Simulation summary

According to r2SCAN, gold replacing silicon in TaSi2 (space group P6222, hexagonal) (remark: not checked against measurements) has an Au impurity formation energy, referenced to bulk Au and bulk Si of 1.53 eV.

According to r2SCAN, ruthenium replacing iridium in IrO2 (space group P42/mnm, tetragonal) (rich limits from the elemental reference phases or the onset of spontaneous vacancy formation, neglecting secondary compound phases) (remark: not checked against measurements) has an E_sol(Ru), Ir-rich, μ_Ru = E_bulk(Ru) of -0.83 eV and an E_sol(Ru), O-rich, μ_Ru = E_bulk(Ru) of -3.68 eV.

At the rev-vdW-DF2 on r2SCAN+rVV10 geometries level, one NO molecule in amorphous SiOCN containing 11 atomic percent hydrogen (modeled as Si40O40N18C10H14) (most stable location in one simulation box, center-to-nearest-atom distance in undisturbed glass: 2.84 Å, shortest contact: O···H 2.57 Å) (remark: not checked against measurements; the glass is a bond-switching model; the search can miss sites where the gas takes an electron or reacts) shows a binding energy of the dissolved species in the host (free gas as zero, negative if bound) of -0.33 eV.

At the PBE0-D3(BJ) on r2SCAN+rVV10 geometries level, one NO molecule in hydrogenated amorphous carbon (a-C:H, 36 at.% H, C96H54 cell) (most stable location in one simulation box, center-to-nearest-atom distance in undisturbed glass: 2.25 Å, shortest contact: O···H 2.31 Å) (remark: not checked against measurements; the glass is a bond-switching model; the search can miss sites where the gas takes an electron or reacts) shows a binding energy of the dissolved species in the host (free gas as zero, negative if bound) of -0.13 eV.

According to PBEsol on rescaled r2SCAN geometries, hydrogen trapped by the carbon vacancy in TaC (space group Fm-3m, cubic) (H adjacent to 6 Ta, relative to the defect-free crystal and gas-phase H2, pure C as reservoir for the removed C) (remark: not checked against measurements) has a solution energy E_sol excluding zero-point energy of 0.29 eV and a zero-point-corrected dissolution energy (zero-point term from r²SCAN) of 0.27 eV.

According to HSE06 on r2SCAN geometries, Rh interstitial in hydrogenated amorphous silicon nitride (a-SiN:H, 20 at.% H) (charge state +1, EF at midgap, averaged over the lowest-energy site of each cell) (remark: not checked against measurements; the glass is a bond-switching model; the glass settled further in some cells) has an E_sol vs. isolated Rh atom of -3.12 eV.

At the r2SCAN level, interstitial Cu in amorphous AlN (charge state -1, EF at midgap, averaged over the lowest-energy site of each cell) (remark: not checked against measurements; a learned potential made the glass) shows an insertion energy relative to bulk Cu of 2.22 eV and an E_sol vs. isolated Cu atom of -1.68 eV.

At the DD-PBE0 on r2SCAN geometries level, an interstitial Ca in organosilicate glass (SiCOH), CH3/Si = 1/3 (charge state +1, EF at midgap, averaged over the lowest-energy site of each cell) (remark: not checked against measurements; the glass is a bond-switching model) shows an E_sol vs. isolated Ca atom of -2.36 eV.

At the HSE06 on r2SCAN geometries level, interstitial Mg in amorphous MgSiO3 (total cell charge 0, mean over cells of the lowest-energy site) (remark: not checked against measurements; a learned potential made the glass) shows an E_sol vs. isolated Mg atom of -1.74 eV.

According to RPBE on rescaled r2SCAN geometries, carbon trapped by the cobalt vacancy in CoSi (space group P213, cubic) (C coordinated by 2 Co and 4 Si, vacancy formation energy included, C from CH4 releasing H2, removed Co referenced to elemental Co) (remark: not checked against measurements) has a solution energy E_sol excluding zero-point energy of 6.22 eV and a zero-point-corrected dissolution energy (zero-point term from r²SCAN) of 5.67 eV.

According to PBE0-D3(BJ) on r2SCAN+rVV10 geometries, one NH3 molecule in amorphous SiO2 of ordinary density, built by bond switching (at one cell's lowest site, centred 2.36 Å from the nearest atom of the undisturbed glass, closest contact N to Si 2.00 Å) (remark: not checked against measurements; the glass is a bond-switching model) has a binding energy of the dissolved species in the host (free gas as zero, negative if bound) of -0.80 eV.

According to PBE0-D3(BJ) on r2SCAN+rVV10 geometries, one Ne atom in amorphous ZrO2 (at one cell's lowest site, centred 2.32 Å from the nearest atom of the undisturbed glass, closest contact Ne to O 2.48 Å) (remark: not checked against measurements; a learned potential made the glass) has a binding energy of the dissolved species in the host (free gas as zero, negative if bound) of 0.39 eV.